At the scalar-relativistic r2SCAN level, an isolated neutral Li–Sc atom pair (lowest electronic state identified) shows an excitation energy from the lowest to the next electron configuration found at 1.8 Å of 0.70 eV, an excitation energy from the lowest to the next electron configuration found at 2 Å of 0.61 eV, an excitation energy from the lowest to the next electron configuration found at 2.2 Å of 0.41 eV and an excitation energy from the lowest to the next electron configuration found at 2.4 Å of 0.24 eV.

According to scalar-relativistic r2SCAN, an isolated neutral Co–Nb atom pair (lowest electronic state identified) has an excitation energy from the lowest to the next electron configuration found at 0.5 Å of 0.53 eV, an excitation energy from the lowest to the next electron configuration found at 0.6 Å of 0.75 eV, an excitation energy from the lowest to the next electron configuration found at 0.7 Å of 0.09 eV, an excitation energy from the lowest to the next electron configuration found at 0.8 Å of 0.41 eV, an excitation energy from the lowest to the next electron configuration found at 0.9 Å of 0.33 eV and an excitation energy from the lowest to the next electron configuration found at 1 Å of 0.04 eV.

According to scalar-relativistic r2SCAN, an isolated neutral Ne–La atom pair (lowest electronic state identified) has an excitation energy from the lowest to the next electron configuration found at 2 Å of 0.07 eV, an excitation energy from the lowest to the next electron configuration found at 2.2 Å of 0.04 eV, an excitation energy from the lowest to the next electron configuration found at 2.4 Å of 0.02 eV, an excitation energy from the lowest to the next electron configuration found at 2.8 Å of 0.01 eV and an excitation energy from the lowest to the next electron configuration found at 3 Å of 0.02 eV.

At the scalar-relativistic r2SCAN level, an isolated pair of neutral B and Cr atoms (lowest electronic state found) shows an excitation energy from the lowest to the next electron configuration found at 0.1 Å of 0.23 eV, an excitation energy from the lowest to the next electron configuration found at 0.125 Å of 0.50 eV, an excitation energy from the lowest to the next electron configuration found at 0.15 Å of 0.95 eV, an excitation energy from the lowest to the next electron configuration found at 0.5 Å of 0.76 eV, an excitation energy from the lowest to the next electron configuration found at 0.6 Å of 0.13 eV and an excitation energy from the lowest to the next electron configuration found at 0.7 Å of 0.58 eV.

At the scalar-relativistic r2SCAN level, an isolated pair of neutral Mn atoms (lowest electronic state found) shows an excitation energy from the lowest to the next electron configuration found at 0.9 Å of 0.04 eV, an excitation energy from the lowest to the next electron configuration found at 1 Å of 0.05 eV, an excitation energy from the lowest to the next electron configuration found at 1.1 Å of 0.31 eV, an excitation energy from the lowest to the next electron configuration found at 1.2 Å of 0.58 eV, an excitation energy from the lowest to the next electron configuration found at 1.3 Å of 0.74 eV and an excitation energy from the lowest to the next electron configuration found at 1.4 Å of 0.70 eV.

At the scalar-relativistic r2SCAN level, an isolated pair of neutral Cu and Ru atoms (lowest electronic state found) shows an excitation energy from the lowest to the next electron configuration found at 2 Å of 0.09 eV and an excitation energy from the lowest to the next electron configuration found at 2.2 Å of 0.08 eV.

At the scalar-relativistic r2SCAN level, an isolated neutral V–As atom pair (lowest electronic state identified) shows an excitation energy from the lowest to the next electron configuration found at 1.6 Å of 0.33 eV, an excitation energy from the lowest to the next electron configuration found at 1.8 Å of 0.82 eV and an excitation energy from the lowest to the next electron configuration found at 2 Å of 0.71 eV.

At the scalar-relativistic r2SCAN level, an isolated neutral Ca–Cs atom pair (lowest electronic state identified) shows an excitation energy from the lowest to the next electron configuration found at 1.3 Å of 0.09 eV, an excitation energy from the lowest to the next electron configuration found at 1.4 Å of 0.02 eV, an excitation energy from the lowest to the next electron configuration found at 1.5 Å of 0.24 eV, an excitation energy from the lowest to the next electron configuration found at 1.6 Å of 0.13 eV, an excitation energy from the lowest to the next electron configuration found at 1.8 Å of 0.06 eV and an excitation energy from the lowest to the next electron configuration found at 2 Å of 0.25 eV.

At the scalar-relativistic r2SCAN level, an isolated neutral Rb–La atom pair (lowest electronic state identified) shows an excitation energy from the lowest to the next electron configuration found at 1.1 Å of 0.19 eV, an excitation energy from the lowest to the next electron configuration found at 1.2 Å of 0.04 eV, an excitation energy from the lowest to the next electron configuration found at 1.3 Å of 0.03 eV, an excitation energy from the lowest to the next electron configuration found at 1.4 Å of 0.25 eV, an excitation energy from the lowest to the next electron configuration found at 1.5 Å of 0.15 eV and an excitation energy from the lowest to the next electron configuration found at 1.6 Å of 0.23 eV.

According to scalar-relativistic r2SCAN, an isolated neutral Ti–As atom pair (lowest electronic state identified) has an excitation energy from the lowest to the next electron configuration found at 0.45 Å of 0.37 eV, an excitation energy from the lowest to the next electron configuration found at 0.5 Å of 0.75 eV, an excitation energy from the lowest to the next electron configuration found at 0.7 Å of 0.48 eV, an excitation energy from the lowest to the next electron configuration found at 0.9 Å of 0.94 eV, an excitation energy from the lowest to the next electron configuration found at 1 Å of 0.42 eV and an excitation energy from the lowest to the next electron configuration found at 1.2 Å of 0.78 eV.

At the scalar-relativistic r2SCAN level, an isolated pair of neutral Y and Os atoms (lowest electronic state found) shows an excitation energy from the lowest to the next electron configuration found at 0.35 Å of 0.12 eV, an excitation energy from the lowest to the next electron configuration found at 0.4 Å of 0.95 eV, an excitation energy from the lowest to the next electron configuration found at 0.45 Å of 0.30 eV, an excitation energy from the lowest to the next electron configuration found at 0.5 Å of 0.20 eV, an excitation energy from the lowest to the next electron configuration found at 0.6 Å of 0.48 eV and an excitation energy from the lowest to the next electron configuration found at 0.7 Å of 0.72 eV.

At the scalar-relativistic r2SCAN level, an isolated neutral Ti–Au atom pair (lowest electronic state identified) shows an excitation energy from the lowest to the next electron configuration found at 2 Å of 0.01 eV and an excitation energy from the lowest to the next electron configuration found at 2.2 Å of 0.01 eV.

At the scalar-relativistic r2SCAN level, an isolated pair of neutral C and Lu atoms (lowest electronic state found) shows an excitation energy from the lowest to the next electron configuration found at 1.6 Å of 0.57 eV.

According to scalar-relativistic r2SCAN, an isolated neutral Be–Sr atom pair (lowest electronic state identified) has an excitation energy from the lowest to the next electron configuration found at 0.125 Å of 0.68 eV, an excitation energy from the lowest to the next electron configuration found at 0.15 Å of 0.65 eV, an excitation energy from the lowest to the next electron configuration found at 0.2 Å of 0.64 eV, an excitation energy from the lowest to the next electron configuration found at 0.25 Å of 0.69 eV, an excitation energy from the lowest to the next electron configuration found at 0.3 Å of 0.39 eV and an excitation energy from the lowest to the next electron configuration found at 0.35 Å of 0.06 eV.

According to scalar-relativistic r2SCAN, an isolated neutral Na–Rb atom pair (lowest electronic state identified) has an excitation energy from the lowest to the next electron configuration found at 1.1 Å of 0.92 eV, an excitation energy from the lowest to the next electron configuration found at 2 Å of 0.99 eV, an excitation energy from the lowest to the next electron configuration found at 2.2 Å of 0.96 eV, an excitation energy from the lowest to the next electron configuration found at 2.4 Å of 0.93 eV, an excitation energy from the lowest to the next electron configuration found at 2.6 Å of 0.90 eV and an excitation energy from the lowest to the next electron configuration found at 2.8 Å of 0.87 eV.

At the scalar-relativistic r2SCAN level, an isolated neutral He–W atom pair (lowest electronic state identified) shows an excitation energy from the lowest to the next electron configuration found at 0.35 Å of 0.45 eV, an excitation energy from the lowest to the next electron configuration found at 0.4 Å of 0.49 eV, an excitation energy from the lowest to the next electron configuration found at 0.45 Å of 0.35 eV, an excitation energy from the lowest to the next electron configuration found at 0.5 Å of 0.19 eV, an excitation energy from the lowest to the next electron configuration found at 0.6 Å of 0.08 eV and an excitation energy from the lowest to the next electron configuration found at 0.7 Å of 0.01 eV.

At the scalar-relativistic r2SCAN level, an isolated pair of neutral Kr atoms (lowest electronic state found) shows an excitation energy from the lowest to the next electron configuration found at 0.4 Å of 0.92 eV, an excitation energy from the lowest to the next electron configuration found at 0.6 Å of 0.82 eV, an excitation energy from the lowest to the next electron configuration found at 0.7 Å of 0.74 eV, an excitation energy from the lowest to the next electron configuration found at 0.8 Å of 0.67 eV, an excitation energy from the lowest to the next electron configuration found at 0.9 Å of 0.59 eV and an excitation energy from the lowest to the next electron configuration found at 1 Å of 0.15 eV.

At the scalar-relativistic r2SCAN level, an isolated neutral Co–Hf atom pair (lowest electronic state identified) shows an excitation energy from the lowest to the next electron configuration found at 0.8 Å of 0.14 eV, an excitation energy from the lowest to the next electron configuration found at 0.9 Å of 0.47 eV, an excitation energy from the lowest to the next electron configuration found at 1 Å of 0.59 eV, an excitation energy from the lowest to the next electron configuration found at 1.1 Å of 0.42 eV, an excitation energy from the lowest to the next electron configuration found at 1.2 Å of 0.22 eV and an excitation energy from the lowest to the next electron configuration found at 1.4 Å of 0.22 eV.

At the scalar-relativistic r2SCAN level, an isolated neutral Ti–Lu atom pair (lowest electronic state identified) shows an excitation energy from the lowest to the next electron configuration found at 1.6 Å of 0.11 eV, an excitation energy from the lowest to the next electron configuration found at 1.8 Å of 0.04 eV, an excitation energy from the lowest to the next electron configuration found at 2 Å of 0.05 eV and an excitation energy from the lowest to the next electron configuration found at 2.2 Å of 0.32 eV.

At the scalar-relativistic r2SCAN level, an isolated neutral Na–Ge atom pair (lowest electronic state identified) shows an excitation energy from the lowest to the next electron configuration found at 0.25 Å of 0.61 eV, an excitation energy from the lowest to the next electron configuration found at 0.3 Å of 0.76 eV, an excitation energy from the lowest to the next electron configuration found at 0.45 Å of 0.26 eV, an excitation energy from the lowest to the next electron configuration found at 0.7 Å of 0.70 eV, an excitation energy from the lowest to the next electron configuration found at 0.8 Å of 0.36 eV and an excitation energy from the lowest to the next electron configuration found at 0.9 Å of 0.18 eV.

According to scalar-relativistic r2SCAN, an isolated neutral Y–Xe atom pair (lowest electronic state identified) has an excitation energy from the lowest to the next electron configuration found at 1.4 Å of 0.61 eV, an excitation energy from the lowest to the next electron configuration found at 1.5 Å of 0.39 eV, an excitation energy from the lowest to the next electron configuration found at 1.6 Å of 0.13 eV, an excitation energy from the lowest to the next electron configuration found at 1.8 Å of 0.44 eV, an excitation energy from the lowest to the next electron configuration found at 2 Å of 0.10 eV and an excitation energy from the lowest to the next electron configuration found at 2.2 Å of 0.05 eV.

At the scalar-relativistic r2SCAN level, an isolated pair of neutral Si atoms (lowest electronic state found) shows an excitation energy from the lowest to the next electron configuration found at 1.8 Å of 0.26 eV and an excitation energy from the lowest to the next electron configuration found at 2 Å of 0.35 eV.

At the scalar-relativistic r2SCAN level, an isolated neutral Sr–Hg atom pair (lowest electronic state identified) shows an excitation energy from the lowest to the next electron configuration found at 1.5 Å of 0.63 eV, an excitation energy from the lowest to the next electron configuration found at 1.6 Å of 0.40 eV, an excitation energy from the lowest to the next electron configuration found at 2 Å of 0.34 eV, an excitation energy from the lowest to the next electron configuration found at 2.2 Å of 0.46 eV, an excitation energy from the lowest to the next electron configuration found at 2.4 Å of 0.18 eV and an excitation energy from the lowest to the next electron configuration found at 2.6 Å of 0.08 eV.

According to scalar-relativistic r2SCAN, an isolated pair of neutral Al and Cs atoms (lowest electronic state found) has an excitation energy from the lowest to the next electron configuration found at 0.25 Å of 0.26 eV, an excitation energy from the lowest to the next electron configuration found at 0.3 Å of 0.06 eV, an excitation energy from the lowest to the next electron configuration found at 0.35 Å of 0.59 eV, an excitation energy from the lowest to the next electron configuration found at 0.4 Å of 0.04 eV, an excitation energy from the lowest to the next electron configuration found at 0.45 Å of 0.06 eV and an excitation energy from the lowest to the next electron configuration found at 0.5 Å of 0.44 eV.

At the scalar-relativistic r2SCAN level, an isolated neutral Y–Cs atom pair (lowest electronic state identified) shows an excitation energy from the lowest to the next electron configuration found at 0.35 Å of 0.78 eV, an excitation energy from the lowest to the next electron configuration found at 0.6 Å of 0.55 eV, an excitation energy from the lowest to the next electron configuration found at 0.7 Å of 0.18 eV, an excitation energy from the lowest to the next electron configuration found at 0.9 Å of 0.12 eV, an excitation energy from the lowest to the next electron configuration found at 1 Å of 0.53 eV and an excitation energy from the lowest to the next electron configuration found at 1.1 Å of 0.44 eV.

At the scalar-relativistic r2SCAN level, the isolated neutral Ni–Ni diatomic system (lowest electronic state identified) shows an excitation energy from the lowest to the next electron configuration found at 0.3 Å of 0.31 eV, an excitation energy from the lowest to the next electron configuration found at 0.45 Å of 0.15 eV, an excitation energy from the lowest to the next electron configuration found at 0.5 Å of 0.21 eV, an excitation energy from the lowest to the next electron configuration found at 0.6 Å of 0.45 eV, an excitation energy from the lowest to the next electron configuration found at 0.7 Å of 0.61 eV and an excitation energy from the lowest to the next electron configuration found at 0.8 Å of 0.70 eV.

At the scalar-relativistic r2SCAN level, an isolated neutral Ba–Hg atom pair (lowest electronic state identified) shows an excitation energy from the lowest to the next electron configuration found at 2.2 Å of 0.19 eV, an excitation energy from the lowest to the next electron configuration found at 2.4 Å of 0.04 eV, an excitation energy from the lowest to the next electron configuration found at 2.6 Å of 0.25 eV, an excitation energy from the lowest to the next electron configuration found at 2.8 Å of 0.43 eV, an excitation energy from the lowest to the next electron configuration found at 3 Å of 0.16 eV and an excitation energy from the lowest to the next electron configuration found at 3.25 Å of 0.03 eV.

At the scalar-relativistic r2SCAN level, an isolated neutral Fe–Se atom pair (lowest electronic state identified) shows an excitation energy from the lowest to the next electron configuration found at 0.7 Å of 0.69 eV, an excitation energy from the lowest to the next electron configuration found at 0.8 Å of 0.23 eV, an excitation energy from the lowest to the next electron configuration found at 0.9 Å of 0.06 eV, an excitation energy from the lowest to the next electron configuration found at 1 Å of 0.88 eV, an excitation energy from the lowest to the next electron configuration found at 1.1 Å of 0.08 eV and an excitation energy from the lowest to the next electron configuration found at 1.2 Å of 0.22 eV.

According to scalar-relativistic r2SCAN, an isolated neutral Cr–Cu atom pair (lowest electronic state identified) has an excitation energy from the lowest to the next electron configuration found at 0.25 Å of 0.09 eV, an excitation energy from the lowest to the next electron configuration found at 0.45 Å of 0.79 eV, an excitation energy from the lowest to the next electron configuration found at 0.5 Å of 0.01 eV, an excitation energy from the lowest to the next electron configuration found at 0.6 Å of 0.21 eV, an excitation energy from the lowest to the next electron configuration found at 0.7 Å of 0.35 eV and an excitation energy from the lowest to the next electron configuration found at 0.8 Å of 0.86 eV.

At the scalar-relativistic r2SCAN level, an isolated neutral Ne–Xe atom pair (lowest electronic state identified) shows an excitation energy from the lowest to the next electron configuration found at 0.2 Å of 0.30 eV, an excitation energy from the lowest to the next electron configuration found at 0.25 Å of 0.81 eV, an excitation energy from the lowest to the next electron configuration found at 0.4 Å of 0.02 eV, an excitation energy from the lowest to the next electron configuration found at 0.45 Å of 0.01 eV, an excitation energy from the lowest to the next electron configuration found at 0.5 Å of 0.30 eV and an excitation energy from the lowest to the next electron configuration found at 0.6 Å of 0.21 eV.

At the scalar-relativistic r2SCAN level, an isolated neutral Li–Zr atom pair (lowest electronic state identified) shows an excitation energy from the lowest to the next electron configuration found at 0.25 Å of 0.90 eV, an excitation energy from the lowest to the next electron configuration found at 0.3 Å of 0.58 eV, an excitation energy from the lowest to the next electron configuration found at 0.35 Å of 0.13 eV, an excitation energy from the lowest to the next electron configuration found at 0.4 Å of 0.41 eV, an excitation energy from the lowest to the next electron configuration found at 0.45 Å of 0.78 eV and an excitation energy from the lowest to the next electron configuration found at 0.5 Å of 0.82 eV.

At the scalar-relativistic r2SCAN level, an isolated pair of neutral Nb and Os atoms (lowest electronic state found) shows an excitation energy from the lowest to the next electron configuration found at 0.4 Å of 0.09 eV, an excitation energy from the lowest to the next electron configuration found at 0.5 Å of 0.15 eV, an excitation energy from the lowest to the next electron configuration found at 0.7 Å of 0.69 eV, an excitation energy from the lowest to the next electron configuration found at 0.8 Å of 0.10 eV, an excitation energy from the lowest to the next electron configuration found at 0.9 Å of 0.36 eV and an excitation energy from the lowest to the next electron configuration found at 1 Å of 0.28 eV.